DFT results

With HSE, we obtain for Sc₆InGaAl₄N₁₂ [Cm] a calculated band gap of 3.6 eV.